We ran RPBE-D3(0) on r2SCAN+rVV10 geometries on one H atom on free-standing monovacancy (V_C) graphene (in the landing configuration) and found that its total spin magnetic moment is 0.96 μB.